Simulation summary

At the HSE06+D3(BJ) level, monoclinic Zr3TiP2S4 (Pm, no. 6) shows an average DOS within approximately ±0.2 eV of the Fermi level of 0.312 states/eV per atom.
At the HSE12 level, orthorhombic VWRhNi (Pmmm, no. 47) (at the lattice parameters of VWRhPt) (remark: doubtful) shows a lowest optical phonon frequency at Γ (imaginary shown as negative) of 104.0 cm-1.
According to LDA+U, tetragonal rubidium orthovanadate (I-42m, no. 121) has a static relative permittivity of 6.6.
According to r²SCAN, Ag2Bi2S3Se (C2) has a formation energy of -0.30 eV per atom.
At the HSE06 level, orthorhombic BaSrCuAs2 (Cmc2_1, no. 36) (+4.5% [001]/[010] shear strain) shows a calculated VBM–CBM gap of 0.00 eV.
At the AM05 level, cubic In4P3Bi (P-43m, no. 215) (at the lattice parameters of In4As3Bi) (remark: without LO-TO splitting) shows a highest-frequency Γ mode without LO–TO splitting of 253 cm-1.
At the DD-r²SCANH+SOC level, rock-salt PbSe (Fm-3m) (+1% biaxial strain in the (110) plane, other dimensions held) shows a calculated smallest valence-to-conduction band gap at the same k-point of 0.237 eV. When unstrained PbSe (rocksalt, Fm-3m) is measured, the smallest direct gap is 0.29 eV (300 K, direct).
According to mBEEF, SrHfO3 (Cmcm) has a formation energy of -3.57 eV per atom. As measured, SrHfO3 (monoclinic) has a formation enthalpy of -1783.6 kJ/mol (298 K).
At the evGW0@r²SCAN level, CsLiMgS2 (C2/m) shows a calculated VBM–CBM gap of 5.28 eV.
At the optB86b-vdW level, orthorhombic HfRhPtAu (Pmmm, no. 47) (remark: without LO-TO splitting) shows a highest-frequency Γ mode without LO–TO splitting of 194 cm-1.
At the PET-MAD-S 1.6 (machine-learned potential) level, orthorhombic NbMo2C (Cmcm, no. 63) shows a lowest optical phonon frequency at Γ (imaginary shown as negative) of 125.9 cm-1.
At the HSE06 level, Cu2O (Pn-3m) shows a lowest optical phonon frequency at Γ (imaginary shown as negative) of 91.36 cm-1.